WC run on Fe2SbAsS2 (P-1), (010) surface, 10.8 Å film (remark: doubtful: it includes the strain energy of another functional's geometry) finished: surface energy = 1.4 J/m2
PBEsol run on (001) Pt3Ag2 surface (C2/m), thickness t = 4.5 Å finished: surface energy = 1.5 J/m2
PBE run on (11-20) B2NP surface (R3m), thickness t = 7.2 Å (remark: doubtful: it includes the strain energy of another functional's geometry) finished: surface energy = 0.5 J/m2
SevenNet-0 (machine-learned potential) run on (110) AgInTe2 surface (I-42d), thickness t = 9.1 Å finished: surface energy = 0.2 J/m2
PBEsol run on (110) BeZnO2 surface (I-42d), thickness t = 9.0 Å finished: surface energy = 1.2 J/m2
PBE run on (001) rock-salt InN surface, thickness t = 11.6 Å (remark: doubtful: it includes the strain energy of another functional's geometry) finished: surface energy = 0.8 J/m2
PBE run on (010) W2MoN3 surface (Cm), thickness t = 5.7 Å finished: surface energy = 1.7 J/m2
LDA run on NaTl-type LiZn (Fd-3m), (111) surface, 7.0 Å film (remark: doubtful: it includes the strain energy of another functional's geometry) finished: surface energy = 1.0 J/m2
PBEsol run on BiSb (R3m), (11-20) surface, 4.4 Å film (remark: doubtful: it includes the strain energy of another functional's geometry) finished: surface energy = 0.4 J/m2
PW91 run on (110) zinc-blende GaSb surface (F-43m), thickness t = 10.8 Å (remark: doubtful: it includes the strain energy of another functional's geometry) finished: surface energy = 0.5 J/m2
PBE run on (0001) hcp Mg surface (P63/mmc), thickness t = 15.4 Å (remark: doubtful: it includes the strain energy of another functional's geometry) finished: surface energy = 0.5 J/m2; vs expt.: Mg (P63/mmc): mean surface energy 0.79 J/m²
PBEsol run on Pt (Fm-3m), (001) surface, 5.9 Å film finished: surface energy = 2.3 J/m2; vs expt.: Pt (Fm-3m): mean surface energy 2.28 J/m² (polycrystal)